Task: estimate the SCAN result for the (010) surface of YF3 (Pnma) (10.4 Å film).
Answer: VBM depth below vacuum 9.63 eV

Task: estimate the PBE+D3(BJ) result for a nanosheet of ZrSSe (P3m1, #156) (5 monolayers) (remark: doubtful).
Answer: VBM depth below vacuum 5.76 eV

Q: What does LDA give for the zinc-blende Sn0.5Ge0.5 (1 1 0) surface (H-terminated 6.5 Å slab)?
A: The VBM depth below vacuum is 4.75 eV.

Task: estimate the LDA result for the (110) surface of rock-salt CaTe (Fm-3m) (11.1 Å film).
Answer: VBM depth below vacuum 4.34 eV